First-principles data

VMn2As (Fm-3m, cubic); r²SCAN; ratio of absorption cross-section to particle volume for a small sphere suspended in water at wavelengths of 400 to 700 nm: 13 μm²/μm³; ratio of absorption cross-section to particle volume for a small sphere suspended in water at wavelengths of 700 to 1350 nm: 3.9 μm²/μm³
Mg8Au3Sn2 (Cmmm, orthorhombic); r²SCAN; resistivity × MFP, worst axis: 32.5 ×10⁻¹⁶ Ω m²
BeCrSnF6 (P1, triclinic); r²SCAN+U+rVV10 shifted to the HSE06 gap; long-wavelength index of refraction: 1.59; high-frequency dielectric constant: 2.52; 589 nm refractive index: 1.61; Δn (long-wavelength limit): 0.033; 589 nm birefringence: 0.043; Abbe value: 38
TiMn4Al3 (P4/mmm); r²SCAN; magnetic moment per atom: 1.39 μ_B/atom
Ba2Sc2Bi2S (I4/mmm); r²SCAN+rVV10; unscreened free-electron (Drude) plasma energy: 2.08 eV; lowest bare plasma energy over all polarisations: 1.53 eV; lowest-energy plasmon: 11.10 eV; solar absorptance αs (opaque): 63 %; daylight transmittance of a 10 nm film: 41 %; width of the hyperbolic frequency range: 0.00 eV
YScC (P21/m, monoclinic); r²SCAN+rVV10; elastic modulus c46: -9.0 GPa
Ca2LaInO (P4/mmm, tetragonal); r²SCAN; formation energy: -1.61 eV/atom
BaMg2Zn (R3m); r²SCAN; optical dielectric constant (real part, 633 nm): -2.7; Im(ε) at 633 nm: 10
Na3AuO2 (P42/mnm, tetragonal); r²SCAN; n(Au 5d) per atom summed over filled states: 9.4; occupied Au 5d band centre relative to the VBM: -3.24 eV; n(O 2p) per atom summed over filled states: 5.2; occupied O 2p band centre relative to the VBM: -2.02 eV
C11H12ClNO3 (P-1, triclinic); r²SCAN+rVV10; formation energy: -0.17 eV/atom
HfNiIrPt (Pmmm, orthorhombic); r²SCAN; Hf 5d contribution to N(EF) in states per eV per Hf atom: 0.10; Ni 3d contribution to N(EF) in states per eV per Ni atom: 0.62; Ir 5d contribution to N(EF) in states per eV per Ir atom: 0.39; Pt 5d contribution to N(EF) in states per eV per Pt atom: 0.24
Zr2Pt2Zn3 (C2/m, monoclinic); r²SCAN; CIELAB lightness: 77; CIELAB a*: 1; b* coordinate in CIELAB colour space: 5; metric chroma C*ab: 5